Cu3Au-type PtCu3 was studied in r2SCAN, where its total magnetic moment per atom equals 0.00 μB/atom.

Within HSE06+D3, rhombohedral Ag2ReCl6 (space group No. 148) is found to have a calculated minimum direct energy gap of 2.67 eV and a density of 5.03 g/cc.

Within r2SCAN, cubic Rh6BeP4 (space group No. 215) is found to have an average volume per atom of 14.5 Å³/atom.

Within r2SCAN, SrLaScO4 (space group Cmc21) is found to have a density of 5.40 g/cc, an energy above the convex hull of competing phases of 33 meV atom⁻¹ and a cohesive energy of 6.57 eV per atom.

K2ReBr6 (space group I4/m) was studied in r2SCAN+rVV10, where its total magnetic moment per atom equals 0.00 μB/atom.

orthorhombic YFe4Si2 (space group No. 58) was studied in PBE, where its maximum local magnetic moment equals 1.79 μB, its Js equals 0.00 T, its magnitude of the spin polarization at the Fermi level equals 0.0 % and its energy advantage of parallel spin alignment over the best alternative arrangement equals -41 meV per magnetic atom.

Within PBE, Ti2ZnN MAX phase is found to have a shear modulus G of 93 GPa and a Young's modulus of elasticity of 228 GPa.

Within r2SCAN+rVV10, MgSO3·5H2O (space group P1) is found to have a density of 1.73 g/cc and a cohesive energy of 3.86 eV per atom.

orthorhombic Ba2Pd4GaSn (space group No. 25) was studied in PBEsol, where its average volume per atom equals 24.0 Å³/atom.

tetragonal CaAl2S4 (space group No. 82) was studied in r2SCAN, where its average volume per atom equals 23.1 Å³/atom.

rhombohedral H2Si2O3 (space group No. 148) was studied in r2SCAN+D4, where its total magnetic moment per atom equals 0.00 μB/atom.

Within r2SCAN, GdPd6Bi (space group Fm-3m) is found to have an average volume per atom of 17.3 Å³/atom.

Within HSE06+D3, rhombohedral Bi2Te2Se (space group No. 166) is found to have a total magnetic moment per atom of 0.00 μB/atom.

Within r2SCAN, rhombohedral Hf3Hg (space group No. 160) is found to have a total magnetic moment per atom of 0.00 μB/atom.

monoclinic Sc2ZrS5 (space group No. 12) was studied in r2SCAN+D3, where its total magnetic moment per atom equals 0.00 μB/atom.

cubic Rb2KScF6 was studied in HSE06, where its calculated minimum direct energy gap equals 8.67 eV.

Within r2SCAN, cubic Na2SiH6 (space group No. 225) is found to have a density of 1.51 g/cc, an energy above the convex hull of competing phases of -7 meV atom⁻¹ and a cohesive energy of 2.45 eV per atom.

rhombohedral MgHfS3 (space group No. 148) was studied in r2SCAN+D3, where its total magnetic moment per atom equals 0.00 μB/atom.

monoclinic VMn2FeP4 (space group No. 9) was studied in r2SCAN, where its total magnetic moment per atom equals 0.62 μB/atom.

vacancy-ordered double perovskite Cs2PtBr6 was studied in HSEsol, where its total magnetic moment per atom equals 0.00 μB/atom.

K4RhO4 (space group I4/m) (compare: mixture) was studied in RPBE, where its RPBE equilibrium volume equals 21.03 Å³/atom, its RPBE formation energy equals -1.057 eV per atom and its largest atomic magnetic moment calculated with the RPBE functional equals 1.29 μB.

Within r2SCAN+rVV10, orthorhombic Rb2O2 (space group No. 71) is found to have an average volume per atom of 21.5 Å³/atom.

tetragonal Li4CoFe3O8 (space group No. 115) was studied in r2SCAN+U, where its total magnetic moment per atom equals 0.00 μB/atom.

Within r2SCAN, monoclinic Lu2HfRe5Al (space group No. 12) is found to have a cohesive energy of 6.66 eV per atom and a density of states at the Fermi energy of 0.629 per eV per atom.